Computed values

* InSn3Bi (space group No. 11), (010) surface, 8.0 Å film: PBEsol (remark: doubtful: the cells may differ in a second way, such as a distortion that only some of them made, so their differences needn't come from the stated change) electron work function 4.1 eV